B1 rubidium bromide; DFT-LDA; highest phonon at Γ with LO-TO splitting 132 cm⁻¹; LO phonon at Γ 132 cm⁻¹ [experimental value: zone-centre LO phonon 127 cm⁻¹ (infrared reflectivity oscillator fit)]
fluorite calcium difluoride; HSE06+D3; highest phonon at Γ with LO-TO splitting 483 cm⁻¹; LO phonon at Γ 483 cm⁻¹ [experimental value: zone-centre LO phonon 479 cm⁻¹]
B1 columbium carbide; r2SCAN+D3 (remark: the same as without the splitting, since it is a metal in r²SCAN+D3); highest phonon at Γ with LO-TO splitting 522 cm⁻¹
chalcopyrite copper iron disulfide; r2SCAN+rVV10 (remark: with PBEsol+U's ε∞); highest phonon at Γ with LO-TO splitting 390 cm⁻¹